Calculated properties

crystal & system & theory & remark & energy relative to the mean of the two neighbouring charge states (positive if this form is never stable) [eV] \\
\hline
a-InGaZnO4 & O vacancy (charge +1; the missing O was bonded to 2 In and 1 Ga; nearest metals In at 1.9 Å, In at 2.0 Å, Ga at 2.6 Å, Ga at 2.7 Å and In at 3.5 Å) & HSE & not checked against measurements; a learned potential made the glass & -0.01 \\
amorphous Ga-Zn oxide (Ga:Zn = 1:2) & O vacancy holding one H (charge 0; as H on metal; the missing O was bonded to 1 Ga and 2 Zn; nearest metals Ga at 1.8 Å, Zn at 1.9 Å, Zn at 2.1 Å, Zn at 3.0 Å and Ga at 3.4 Å) & HSE & not checked against measurements; a learned potential made the glass & 1.07 \\
amorphous Ga-Zn oxide (Ga:Zn = 1:1) & O vacancy (charge +1; the missing O was bonded to 2 Ga and 1 Zn; nearest metals Ga at 1.8 Å, Zn at 2.1 Å, Ga at 2.6 Å, Zn at 3.2 Å and Ga at 3.5 Å) & HSE & not checked against measurements; a learned potential made the glass & 0.63 \\
a-Ga-Zn-O (cation ratio Ga:Zn = 5:1) & O vacancy (charge +1; the missing O was bonded to 3 Ga; nearest metals Ga at 1.8 Å, Ga at 2.0 Å, Ga at 2.3 Å, Ga at 3.2 Å and Ga at 3.7 Å) & HSE & not checked against measurements; a learned potential made the glass & 1.00 \\
a-In-Ga-O (cation ratio In:Ga = 1:5) & O vacancy holding one H (charge 0; as H on metal; the missing O was bonded to 3 Ga; nearest metals Ga at 1.7 Å, Ga at 1.8 Å, Ga at 2.2 Å, Ga at 3.4 Å and Ga at 3.5 Å) & HSE & not checked against measurements; a learned potential made the glass; it may ionize in a larger cell & 0.65 \\
amorphous In-Ga-Zn oxide (In:Ga:Zn = 1:3:2) & O vacancy holding one H (charge 0; as H on metal; the missing O was bonded to 2 Ga and 1 Zn; nearest metals Ga at 1.7 Å, Zn at 2.0 Å, Ga at 2.8 Å, Ga at 3.3 Å and Ga at 3.3 Å) & HSE & not checked against measurements; a learned potential made the glass; it may ionize in a larger cell & 0.63 \\
amorphous In-Ga-Zn-O (In:Ga:Zn = 2:3:1) & O vacancy holding one H (charge 0; as H on metal; the missing O was bonded to 2 In, 1 Ga and 1 Zn; nearest metals In at 1.9 Å, In at 2.0 Å, In at 2.6 Å, In at 2.8 Å and Ga at 3.4 Å) & HSE & not checked against measurements; a learned potential made the glass & 1.42 \\
amorphous In-Ga-Zn oxide (In:Ga:Zn = 1:1:4) & O vacancy (charge +1; the missing O was bonded to 1 Ga and 2 Zn; nearest metals Ga at 1.7 Å, Zn at 1.9 Å, Zn at 2.8 Å, Ga at 3.3 Å and Zn at 3.4 Å) & HSE & not checked against measurements; a learned potential made the glass & 1.57 \\
amorphous In-Ga-Zn-O (In:Ga:Zn = 1:4:1) & O vacancy (charge +1; the missing O was bonded to 1 In and 1 Ga; nearest metals Ga at 1.9 Å, In at 1.9 Å, Ga at 2.7 Å, Zn at 3.0 Å and Ga at 3.6 Å) & HSE & not checked against measurements; a learned potential made the glass & 1.20 \\
a-Ga-Zn-O (cation ratio Ga:Zn = 2:1) & O vacancy (charge +1; the missing O was bonded to 3 Ga; nearest metals Ga at 1.8 Å, Ga at 1.9 Å, Ga at 2.7 Å, Ga at 3.4 Å and Zn at 3.4 Å) & HSE & not checked against measurements; a learned potential made the glass & 0.55 \\
a-In-Zn-O (cation ratio In:Zn = 1:5) & O vacancy holding two H (charge +1; as two H on metals; the missing O was bonded to 4 Zn; nearest metals Zn at 1.8 Å, Zn at 1.9 Å, Zn at 2.3 Å, Zn at 2.4 Å and Zn at 3.1 Å) & HSE & not checked against measurements; a learned potential made the glass; the structure isn't a minimum in HSE06 & 2.36 \\